Si(110) with adsorbed H covering the rest of the surface, band of the Si-H stretch of SiH bonded to Ge and two Si (one mode per cell) at the reacting site before the step GeH3* → GeH* + H2(g) (at two bonded surface atoms (Ge-GeH3 and Ge-H)), 1.3 nm² surface cell
functional: r2SCAN+rVV10
remark: not checked against measurements; this method's intensities are noisy on Si and Ge, and weak ones by twofold or more
infrared intensity per cell for polarization perpendicular to the surface: 8.6 km/mol

hydroxylated monoclinic HfO2(-111), with 2.3 terminal OH and 2.3 bridging OH per nm², band of the O-H stretch of weakly hydrogen-bonded OH bonded to two Hf (one mode per cell) at the reacting site after the step O-H* + HfI4 → O-HfI3* + HI, 1.3 nm² cell
functional: rev-vdW-DF2
remark: not checked against measurements; the product may have lower forms
infrared intensity per cell for polarization perpendicular to the surface: 1.7 km/mol

amorphous SiO2 with 4.1 OH per nm², band of the C-H stretch of CH bonded to two C (5 modes per cell) at the reacting site after the step O-H* + SiPh(OMe)3 → O-SiPh(OMe)2* + MeOH, 1.5 nm² cell
functional: GGA-PBEsol
remark: not checked against measurements; one small patch, and a learned potential made the glass; the product may have lower forms
infrared intensity per cell for polarization perpendicular to the surface: 0.6 km/mol

(10-10)-oriented β-Si₃N₄ with 4.5 NH₂ and 4.5 NH surface species per nm², band of the N-H stretch of NH bonded to two Si (6 modes per cell), 1.3 nm² surface cell
functional: HSE06-D3(BJ)
remark: not checked against measurements
infrared intensity per cell for polarization perpendicular to the surface: 28 km/mol

hydroxylated wurtzite ZnO(0001) surface at a bridging OH coverage of 5.6 nm⁻², band of the symmetric Mo-O stretch of O bonded to Mo and Zn (mixed with the skeletal bend at Zn bonded to four O; one mode per cell) at the reacting site after the step O-H* + MoO2Cl2 → O-MoO2Cl* + HCl, 1.1 nm² surface cell
functional: rev-vdW-DF2
remark: not checked against measurements; the slab has an unscreened polarization field; the product may have lower forms
infrared intensity per cell for polarization perpendicular to the surface: 44 km/mol

clean (2 × 1) Ge(001) surface, band of the antisymmetric Si-H stretch of SiH3 bonded to Si (one mode per cell) at the reacting site after the step Si2H6(g) → Si2H5* + H* (at neighbouring atoms of two dimers in one row (bare Ge and bare Ge)), 2.6 nm² surface cell
functional: rev-vdW-DF2
remark: not checked against measurements; the product may have lower forms
infrared intensity per cell for polarization perpendicular to the surface: 50 km/mol

hydroxylated α-Al₂O₃(0001) surface with 15.3 bridging OH groups per nm², band of the bend of CH bonded to two C (mixed with the C-C stretch of CH bonded to two C; the highest in wavenumber of 7 such; one mode per cell) at the reacting site after the step O-H* + Hf(MeCp)2Me(OMe) → O-Hf(MeCp)2(OMe)* + CH4, 1.4 nm² surface cell
functional: GGA-PBEsol
remark: not checked against measurements; the product may have lower forms; rough, from few k-points
IIR per cell (in-plane, x + y): 9.4 km/mol

AlN(10-10), with one NH2 on each top Al and one H on each top N, band of the symmetric C-H stretch of CH3 bonded to N (5 modes per cell) at the reacting site after the step N-H* + Hf(NMe2)4 → N-Hf(NMe2)3* + HNMe2, 0.9 nm² cell
functional: r2SCAN+rVV10
remark: not checked against measurements; noisy force constants; the product may have lower forms
infrared intensity per cell for polarization perpendicular to the surface: 78 km/mol